When Sr2Cu3Au (space group Fmmm) is calculated with r2SCAN, the permittivity at 633 nm (ε1) is -5.0 and the permittivity at 633 nm (ε2) is 11. When BaLa2Ag3 (space group P4/mmm) is calculated with r2SCAN, the mean Bader basin volume (Ba) is 30.1 Å³, the mean Bader basin volume (La) is 25.0 Å³ and the mean Bader basin volume (Ag) is 32.7 Å³. When LaSc2Co (space group P4/mmm) is calculated with r2SCAN, the electrons per atom (filled shells, La 5d) is 2.7, the band centre from the Fermi level (filled shells, La 5d) is -1.02 eV, the electrons per atom (filled shells, La 4f) is 0.1, the band centre from the Fermi level (filled shells, La 4f) is -0.60 eV, the electrons per atom (filled shells, Sc 3d) is 1.8 and the band centre from the Fermi level (filled shells, Sc 3d) is -1.46 eV. When Ni5Cu (space group P4/mmm) is calculated with r2SCAN, the log moment slope with log volume is 0.85 and the hydrostatic bulk modulus is 208 GPa.